DFT results

PBEsol gives the (101) surface of V5W4Ru (space group P4/mmm) (8.9 Å film) a surface formation energy of 3.69 J m⁻². r²SCAN+rVV10 gives the (10-10) surface plane of Fe<sub>2</sub>Co (space group #164) (10.3 Å film) (remark: doubtful: it includes the strain energy of another functional's geometry) a surface formation energy of 3.23 J m⁻². r²SCAN gives the (11-20) surface plane of Ga<sub>4</sub>AlN<sub>2</sub>P<sub>3</sub> (space group #160) (3.6 Å film) a surface formation energy of 0.45 J m⁻². LDA gives the (010) surface of RuRhTe4 (space group P21/c) (12.8 Å film) (remark: doubtful: it includes the strain energy of another functional's geometry) a surface formation energy of 0.86 J m⁻². HISS gives the (10-11) surface of α-quartz GeO2 (space group P3121) (13.8 Å film) (remark: doubtful: it includes the strain energy of another functional's geometry) a surface formation energy of 1.64 J m⁻². PBEsol predicts that the (0001) surface plane of La<sub>2</sub>Pd<sub>6</sub>B (space group #166) (10.3 Å film) has a surface formation energy of 1.02 J m⁻². LDA predicts that the (001) surface of NaReF6 (space group Fm-3m) (4.2 Å film) (remark: doubtful: it includes the strain energy of another functional's geometry) has a surface formation energy of 0.24 J m⁻². MACE-MPA-0 (machine-learned potential) gives the (0 0 1) surface plane of YCo<sub>4</sub>Sn<sub>6</sub> (space group #121) (4.6 Å film) a surface formation energy of 1.07 J m⁻². PET-MAD-S 1.6 (machine-learned potential) predicts that the (10-11) surface plane of Nb<sub>6</sub>Cu<sub>7</sub> (space group #166) (4.2 Å film) has a surface formation energy of 2.29 J m⁻². r²SCAN gives the (1 1 0) surface plane of Ti<sub>4</sub>TaFe<sub>5</sub> (space group #123) (4.2 Å film) (remark: doubtful) a surface formation energy of 2.32 J m⁻². HSE12s predicts that the (1 0 0) surface plane of LaAg<sub>2</sub>Zn<sub>2</sub> (space group #139) (8.5 Å film) (remark: doubtful: it includes the strain energy of another functional's geometry) has a surface formation energy of 0.84 J m⁻². vdW-DF2 gives the (1 1 0) surface plane of Sc<sub>4</sub>PS<sub>4</sub> (space group #87) (17.3 Å film) (remark: doubtful: it includes the strain energy of another functional's geometry) a surface formation energy of 0.94 J m⁻². PET-OMat-S (machine-learned potential) predicts that the (10-10) surface plane of CaAs (space group #189) (11.3 Å film) has a surface formation energy of 0.81 J m⁻². PBEsol+U predicts that the (1 1 0) surface plane of zinc(II) oxide (ZnO) (space group #108) (13.5 Å film) (remark: doubtful: it includes the strain energy of another functional's geometry) has a surface formation energy of 1.04 J m⁻². PBEsol predicts that the (10-10) surface plane of ScIrSn (space group #189) (6.5 Å film) has a surface formation energy of 1.71 J m⁻². PBEsol predicts that the (10-11) surface of Sr4In2Ga (space group R-3m) (14.3 Å film) has a surface formation energy of 0.66 J m⁻². r²SCAN gives the (1 0 0) surface plane of Fe<sub>5</sub>Co<sub>4</sub>Ge (space group #12) (5.7 Å film) a surface formation energy of 3.08 J m⁻². OFR2 gives the (11-20) surface of SrNiAl2 (space group R-3m) (10.4 Å film) (remark: doubtful: it includes the strain energy of another functional's geometry) a surface formation energy of 1.14 J m⁻². r²SCAN gives the (1 0 0) surface plane of LaCu<sub>2</sub>P<sub>2</sub> (space group #139) (11.6 Å film) a surface formation energy of 1.19 J m⁻². PBEsol gives the (0 0 1) surface plane of tetragonal barium tungstate (12.5 Å film) a surface formation energy of 0.39 J m⁻². rMS-RPBEl predicts that the (1 0 0) surface plane of Li<sub>4</sub>OBr<sub>2</sub> (space group #139) (3.9 Å film) (remark: doubtful: it includes the strain energy of another functional's geometry) has a surface formation energy of 0.22 J m⁻². WC predicts that the (11-20) surface plane of SrLaZn<sub>2</sub>Si<sub>2</sub> (space group #164) (6.3 Å film) has a surface formation energy of 1.39 J m⁻². r²SCAN gives the (11-20) surface plane of Hf<sub>2</sub>TaC<sub>2</sub>N (space group #156) (9.6 Å film) a surface formation energy of 3.32 J m⁻². PET-OMat-S (machine-learned potential) predicts that the (1 0 0) surface plane of VRu<sub>4</sub>Ge<sub>3</sub> (space group #139) (4.2 Å film) has a surface formation energy of 1.45 J m⁻².